Calculated properties

Compound	Space group	Functional	Volume [Å³/atom]
Ba2ScAuS6	Fm-3m, no. 225	PET-OMat-S (machine-learned potential)	24.3